DFT results

- BaPb<sub>2</sub>Nb<sub>2</sub>O<sub>8</sub> (R3m, #160): PBEsol (remark: doubtful: the cell and its end members may not have kept one structure) energy of mixing from Ba3Nb2O8 and Pb3Nb2O8 in the R-3m structure 2.537 meV/atom